Computed values

## Pt9Rh2Fe [P4/mmm], zinc dopant on an iron site (ZnFe), 1 in 4
r2SCAN results
cell parameter a: 3.901 Å
lattice constant c: 11.71 Å
average bond length at the dopant site (12 nearest neighbors): 2.750 Å
change in average atomic volume: 0.022 %

## CsThS2F [P21/m], (010) surface, 4.2 Å film
HSE06 results
VBM depth below vacuum: 5.45 eV

## PtScY [P-62m], (10-10) facet, 12.2 Å film
r2SCAN results
electronic density of states near the Fermi level (within about 0.2 eV): 1.128 states/eV per atom

## AlAsSiS [P3m1], two-dimensional (2D) nanosheet, 3 layers
GW (G0W0 from HSE06) results
calculated energy gap: 1.72 eV

## HfSnO4 [P2/c], (010) surface, 11.5 Å film
r2SCAN results
surface energy σ: 1.64 J m⁻²

## Ga2Ni2LaMg [P-3m1], neutral magnesium-on-nickel antisite defect (MgNi), 24-atom cell
r2SCAN results
electronic density of states near the Fermi level (within about 0.4 eV): 0.576 states/eV per atom

## Ga4RhLaSiGe [P4mm]
r2SCAN results
formation energy from the elements: -0.54 eV/atom

## rubidium tin trichloride [Amm2], (010) facet, 19.0 Å film
PBEsol results
remark: doubtful: the cells may differ in a second way, such as a distortion that only some of them made, so their differences needn't come from the stated change
CBM depth below vacuum: 3.23 eV

## wolframite-type scandium tantalate, (110) facet, 11.0 Å film
vdW-DF-cx results
remark: doubtful: it includes the strain energy of another functional's geometry
surface energy σ: 1.70 J m⁻²

## ZnCdMg2S4 [I-42m], antimony dopant on a cadmium site (SbCd), 1 in 5
r2SCAN results
net spin magnetization integrated over the cell: 1 μB
largest atomic spin magnetic moment: 0.317 μB

## AlInScY [F-43m]
rev-vdW-DF2 results
remark: doubtful
mean Fermi speed: 3.183 10⁵ m/s

## Zr3Hf2S7Se3, two-dimensional (2D) nanosheet
r2SCAN results
CBM depth below vacuum: 5.13 eV